{"compound": "tetragonal Ca3Zn2In", "space_group": "P4/mmm", "method": "r2SCAN", "lightness in the CIE L*a*b* color space": 79, "CIE 1976 a* coordinate": -1, "CIE 1976 b* coordinate": -3, "CIELAB chroma C*": 3}
{"compound": "tetragonal ScRhPdGa", "space_group": "I-4m2", "method": "r2SCAN", "lightness in the CIE L*a*b* color space": 76, "CIE 1976 a* coordinate": 3, "CIE 1976 b* coordinate": 6, "CIELAB chroma C*": 7}
{"compound": "orthorhombic BaMg2Au3", "space_group": "Cmcm", "method": "r2SCAN", "lightness in the CIE L*a*b* color space": 83, "CIE 1976 a* coordinate": 1, "CIE 1976 b* coordinate": 4, "CIELAB chroma C*": 4}
{"compound": "cubic Y6MgS8", "space_group": "Fm-3m", "method": "r2SCAN", "lightness in the CIE L*a*b* color space": 53, "CIE 1976 a* coordinate": 27, "CIE 1976 b* coordinate": 49, "CIELAB chroma C*": 56}
{"compound": "LaAgSb2", "space_group": "P4/nmm", "method": "r2SCAN+rVV10", "lightness in the CIE L*a*b* color space": 72, "CIE 1976 a* coordinate": 0.00, "CIE 1976 b* coordinate": -5, "CIELAB chroma C*": 5}
{"compound": "SrLa2Co", "space_group": "R-3m", "method": "r2SCAN", "lightness in the CIE L*a*b* color space": 78, "CIE 1976 a* coordinate": 3, "CIE 1976 b* coordinate": 0.00, "CIELAB chroma C*": 3}
{"compound": "tetragonal Ca2PdAu3Al4", "space_group": "P-4m2", "method": "r2SCAN", "lightness in the CIE L*a*b* color space": 84, "CIE 1976 a* coordinate": 3, "CIE 1976 b* coordinate": 0.00, "CIELAB chroma C*": 3}
{"compound": "hexagonal Sc3PdIn3Ge2", "space_group": "P-62m", "method": "r2SCAN", "lightness in the CIE L*a*b* color space": 77, "CIE 1976 a* coordinate": 0.00, "CIE 1976 b* coordinate": -1, "CIELAB chroma C*": 1}